CaCuAs [P-6m2] / PET-OMAD-S (machine-learned potential) / B0: 66 GPa